| Compound | Space group | Method | Remark | Result |
|---|---|---|---|---|
| tetragonal TiIr2Al | I4/mmm | HSE06 hybrid DFT | - | bulk modulus K 260 GPa |
| orthorhombic SnMoTe4 | Pmmn | r2SCAN meta-GGA | doubtful: it includes the strain energy of another functional's geometry | formation energy from the elements -0.03 eV per atom |